First-principles data

As on the Hf site in monoclinic hafnium oxide (P2_1/c) (charge -2, spin 1/2, about C1 symmetry, nucleus: O with 1 As at 1.86 Å and 2 Hf at 2.02 to 2.16 Å, 1.86 Å from the atom with the most spin) was studied in hybrid DFT (HSE06) (remark: this charge is never the stable one), where its ¹⁷O isotropic hyperfine coupling constant equals -8.81 MHz, its ¹⁷O anisotropic hfi parameter (A∥ − a)/2 equals -8.65 MHz, its ¹⁷O NQCC equals -3.77 MHz, its quadrupole asymmetry parameter equals 0.52, its spin-up minus spin-down electron count in the atom's Voronoi cell equals 0.064 electrons and its s-projected spin magnetization within the atom's PAW sphere equals 0.001 electrons.
Within HSE06 on r2SCAN geometries, an In atom (neighbours O at 2.12, 2.14, 2.19, 2.21, 2.23 and 2.24 Å; nearest metal Zn at 2.91 Å; 3.86 Å from the defect) at interstitial H (charge 0; as H on metal; nearest metals Zn at 1.7 Å, In at 2.2 Å, Zn at 2.6 Å, Ga at 3.0 Å and Ga at 3.2 Å) in amorphous In-Ga-Zn oxide (In:Ga:Zn = 5:1:3) (remark: a learned potential made the glass; the structure isn't a minimum in HSE06; this method's Ga and In couplings were 30 to 70% too small in two measured radicals; the isotropic part lacks core polarization; this form is never the stable one in HSE06) is found to have an A_iso(¹¹⁵In) of -25.6 MHz, a ¹¹⁵In A-tensor principal value (smallest by absolute value) of -25.2 MHz, a ¹¹⁵In hyperfine coupling tensor principal component (intermediate in magnitude) of -25.4 MHz and a ¹¹⁵In hyperfine interaction along the principal axis of strongest coupling of -26.1 MHz.
Within HSE06 on r2SCAN geometries, an O atom (bonded to 3 Ga; 2.55 Å from the defect) at interstitial H (charge +1; as a hydroxyl; nearest metals Zn at 2.2 Å, Ga at 2.4 Å, Zn at 2.6 Å, Zn at 2.7 Å and In at 2.7 Å) in a-InGaZnO4 (cooling rate 270 K/ps) (remark: such values missed their lab check; a learned potential made the glass) is found to have a C_Q (e²qQ/h) of ¹⁷O of 4.42 MHz.
Within r2SCAN on HSE06 geometries, Zn on the Si site in low quartz (silica) (charge -1, spin 1/2, about C2 symmetry, nucleus: O with 2 Si at 1.60 to 1.62 Å, 2.59 Å from the atom with the most spin, mean of 2 alike) is found to have a ¹⁷O NQCC of -5.00 MHz and a spin-up minus spin-down electron count in the atom's Voronoi cell of 0.013 electrons.
an adlayer of atomic N on Co/Si-terminated CoSi(100) (1.17 nm² cell) was studied in r2SCAN+rVV10//rev-vdW-DF2 (remark: not checked against measurements; the energy of spin polarization is rev-vdW-DF2's; the slab's lower magnetic state isn't used), where its average formation energy per adsorbate at a coverage of 0.9 nm⁻², relative to gas-phase N2 equals -0.22 eV and its average formation energy per adsorbate at a coverage of 3.4 nm⁻², relative to gas-phase N2 equals -0.15 eV.
Within transition-state theory on r2SCAN+rVV10 (no better than guessing on published processes), the initial uptake of Hf(NO3)4 with no inhibitor on clean (111) surface of copper in comparison with amorphous TiO2 bearing 4.1 OH per square nanometer (p_precursor = 10 Pa) (remark: this method missed its lab check on sticking probabilities; first steps on ideal surfaces, not a film's selectivity; one patch of a glass that a learned potential made; this approach missed its lab check on selectivity; uptake on Cu(111) may be too high) is found to have a log10 uptake rate on Cu(111) minus log10 uptake rate on TiO2 at 150 °C of 0.0, a log10 uptake rate on Cu(111) minus log10 uptake rate on TiO2 at 250 °C of 0.3 and a log10 uptake rate on Cu(111) minus log10 uptake rate on TiO2 at 350 °C of 0.4.
Within transition-state theory on PBEsol, a single Cu adatom on one layer of pseudomorphic Ni on Cu(111) (remark: not checked against measurements; the added element's arrangement is assumed; only a scale, as the barrier is under 3 kT) is found to have a hopping rate per path in the easiest direction at 25 °C of 1.7e+11 s⁻¹, a hopping rate per path in the easiest direction at 100 °C of 2.8e+11 s⁻¹, a hopping rate per path in the easiest direction at 250 °C of 5e+11 s⁻¹ and a hopping rate per path in the easiest direction at 400 °C of 6.9e+11 s⁻¹.
Within r2SCAN+rVV10//rev-vdW-DF2, an adlayer of BH on Ni(111) (0.85 nm² cell) (remark: not checked against measurements; the surface itself rearranges; at best metastable in rev-vdW-DF2) is found to have an integral formation energy per adsorbate at 23.6 nm⁻², BH3(g)/H2(g) references of -1.17 eV.
B on the Ga site adjacent to H at an interstitial site in gallium nitride (GaN) (charge +1, Cs symmetry, local vibrational mode: the 3rd highest of 13) was studied in PBEsol at r2SCAN's lattice, where its harmonic wavenumber equals 937 cm-1.
polar orthorhombic HfO2 (space group 29) with cation-site Cd at 3.12% and compensating O vacancies on 1.56% of the O sublattice (cell relaxed to zero stress, single Hf31CdO63 SQS, all units switched together via the tetragonal structure) was studied in HSE06 on r2SCAN+rVV10 geometries (remark: not checked against measurements), where its ferroelectric switching barrier equals 62.1 meV per formula unit.
an oxygen vacancy (V_O) in the vicinity of the β-Ga2O3(-201)/amorphous Al2O3 interface (1.0 Å from interface 2 in a-Al2O3, coordinated by 3 Al) was studied in hybrid DFT (HSE06) (remark: one site in one model; a lower structure may be missing; this method missed its lab check), where its spacing of the (q/q−1) and (q+1/q) charge transition levels, U_eff = ε(q/q−1) − ε(q+1/q), at q = +1 equals -1.03 eV.
HCOOH adsorbed on bare Mo(110) (1.12 nm² cell) was studied in r2SCAN+rVV10, where its minimum C(molecule)–Mo(surface) distance equals 2.20 Å, its minimum O(molecule)–Mo(surface) distance equals 2.13 Å, its relative lengthening of the molecule's most elongated C-O bond upon adsorption equals 18 % and its Bader net charge of the adsorbate equals -1.03 e.
Within harmonic transition-state theory on RPBE//rev-vdW-DF2, the reaction Hacac* → acac* + H* on Si-terminated CoSi2(111) (Hacac: acetylacetone (enol), acac: acetylacetonate) is found to have a common logarithm of the rate constant of the back reaction in s⁻¹ per site, at 300 °C and unit coverages of 4.9 and a log10 of the fraction of gas-phase collisions with the surface that lead to reaction at 300 °C of -11.2.
A recoiling Si atom in SiGe (F-43m) (bonded to 4 Ge, 144-atom cell at 0 K, kicked about 3° off [111], 3° from pointing at a bonded neighbour, on a line that passes 0.1 Å from the Ge atom 2.4 Å ahead, one trajectory after a recoil of 15.7 eV) was studied in PBEsol on r2SCAN geometries (remark: not checked against measurements), where its excess potential energy ΔE_pot over the pristine lattice at the trajectory's highest-energy snapshot equals 11.20 eV.
Within r2SCAN+rVV10, BuPO3H2 adsorbed on Si(100)-(2×1), with one OH and one H on each dimer, and every OH on the same side of the row (molecular adsorption, coverage 0.42 nm⁻²) is found to have a net Bader charge of the adsorbate of -0.01 e and a vacuum level shift ΔE_vac due to adsorption of -0.03 eV.
the gas-phase reaction BiEt3 + H2O → BiEt2(OH) + C2H6 was studied in CCSD(T)//PBE0-D3(BJ) (remark: not checked against measurements; the barrier from the reactants' complex may be much higher), where its one-step barrier height in enthalpy at 298 K with respect to the free reactants equals 169.1 kJ mol⁻¹.